Computed values

We ran transition-state theory on r2SCAN+rVV10 on the reaction SiH3Cl(g) → SiH3* + Cl* (dissociative adsorption; SiH3 goes to the Si rest atom and Cl to the Si adatom) at an adatom and the nearest rest atom (bare Si and bare Si) on clean Si(111)-2×2 with adatoms (1.54 nm² cell) (remark: this method missed its lab check on barriers) and found that its log10 of the rate constant of crossing the barrier in s⁻¹ (from the adsorbed state, 800 °C) is 10.4 and its log10 of the rate constant of crossing the barrier in s⁻¹ (from the adsorbed state, 1000 °C) is 10.5.